Calculated properties

According to PBE+D3(BJ), WVS2Te2 (space group P-6m2) has an electronic DOS in a window of about ±0.4 eV centered on the Fermi energy of 0.430 states/eV per atom, an electron spin polarization in an energy window around EF of -23.94 % and a largest local spin magnetic moment μ_spin of 0.673 Bohr magnetons.
According to DFT-PBEsol, Mg3Ru2 (space group P4_132) has an electronic DOS in a window of about ±0.4 eV centered on the Fermi energy of 0.527 states/eV per atom.
According to r2SCAN+rVV10, ordered Hf0.2Zr0.6Ti0.2N (space group Imm2) has an electronic DOS in a window of about ±0.4 eV centered on the Fermi energy of 0.345 states/eV per atom.
At the DFT-r2SCAN level, Si2CGe (space group P3m1) shows an electronic DOS in a window of about ±0.4 eV centered on the Fermi energy of 0.181 states/eV per atom.
According to DFT-r2SCAN, a cadmium atom occupying an aluminum lattice site in SrAlSi (space group P-6m2) (substituted fraction x = 1/8) has an electronic DOS in a window of about ±0.4 eV centered on the Fermi energy of 0.352 states/eV per atom.
According to DFT-PBE, a hydrogen atom occupying a nitrogen lattice site in Hf4CN3 (space group Pm-3m) (substituted fraction x = 1/12) has an electronic DOS in a window of about ±0.4 eV centered on the Fermi energy of 0.293 states/eV per atom.
According to optB88-vdW, a neutral tantalum-on-titanium antisite defect (site 2 of 2) in TaTi3N4 (space group P-3m1) (32 atoms per supercell) has an electronic DOS in a window of about ±0.4 eV centered on the Fermi energy of 0.639 states/eV per atom.
According to WC, Ti3Co2NiSi3 (space group Amm2) has an electronic DOS in a window of about ±0.4 eV centered on the Fermi energy of 0.759 states/eV per atom.
At the DFT-PBEsol level, a neutral Co-on-Si antisite (site 3 of 3) in Ru2Co3Si5 (space group P4/mmm) (40-atom cell) shows an electronic DOS in a window of about ±0.4 eV centered on the Fermi energy of 0.582 states/eV per atom, an electron spin polarization in an energy window around EF of -9.26 %, a M_tot per cell of 1.789 Bohr magnetons and a largest local spin magnetic moment μ_spin of 1.111 Bohr magnetons.
At the DFT-PBE level, a gallium atom occupying a germanium lattice site (next to 1 C) in Ge3Si2C (space group Cm) (substituted fraction x = 1/18) shows an electronic DOS in a window of about ±0.4 eV centered on the Fermi energy of 0.100 states/eV per atom.
According to DFT-PBE, a neutral iron-site vacancy in Fe2CoAl (space group P4/mmm) (32 atoms per supercell) has an electronic DOS in a window of about ±0.4 eV centered on the Fermi energy of 0.880 states/eV per atom, an electron spin polarization in an energy window around EF of -56.81 %, a M_tot per cell of 45.2 Bohr magnetons and a largest local spin magnetic moment μ_spin of 2.492 Bohr magnetons.
According to DFT-PBE, WMoCuAl5 (space group P4/mmm) has an electronic DOS in a window of about ±0.4 eV centered on the Fermi energy of 0.184 states/eV per atom.
According to DFT-PBEsol, δ-HfN has an electronic DOS in a window of about ±0.4 eV centered on the Fermi energy of 0.297 states/eV per atom.
At the DFT-r2SCAN level, a sheet of TaSn2S5Se shows an electronic DOS in a window of about ±0.4 eV centered on the Fermi energy of 0.193 states/eV per atom.
According to DFT (LDA), Th3Rh3AlGa2 (space group Amm2) has an electronic DOS in a window of about ±0.4 eV centered on the Fermi energy of 0.655 states/eV per atom.
At the DFT-PBE level, a neutral oxygen-site vacancy (next to 2 Re) in ReTcO6 (space group P4/mmm) (32 atoms per supercell) shows an electronic DOS in a window of about ±0.4 eV centered on the Fermi energy of 0.322 states/eV per atom.